{"compound": "WOCl4 adsorbed on bare TiN(100)", "system": "coverage 0.86 per nm², intact", "method": "rev-vdW-DF2", "d_min(O_ads-Ti_surf) [Å]": 2.04}
{"compound": "CO adsorbed on bare C54-TiSi2(001)", "system": "coverage 0.64 per nm², intact", "method": "optB88-vdW", "remark": "the thin slab distorts; the surface is metastable, as it has a lower form", "d_min(O_ads-Ti_surf) [Å]": 1.97}